First-principles data

r2SCAN+rVV10 run on N8O16MoAs7F48 (space group P-1) finished: formation energy = -1.72 eV atom⁻¹
r2SCAN+rVV10 run on ZnIn2SnO6 (space group R3) finished: electron density-of-states effective mass = 0.21 m_e, hole DOS mass = 7.25 m_e, minimum interband spacing to the next-higher band over near-edge electron states = 4.06 eV, m*_e along the lightest axis = 0.21 m_e, largest principal value of the conduction-band effective mass tensor = 0.21 m_e, absolute CBM offset between spin channels = 0.00 eV